Crystal & Space group & System & Theory & Remark & Surface energy [J/m²] \\
\hline
Zn3Be2Se5 & #160 & (11-20) slab, 3.8 Å film & vdW-DF2 & doubtful: it includes the strain energy of another functional's geometry & 0.23 \\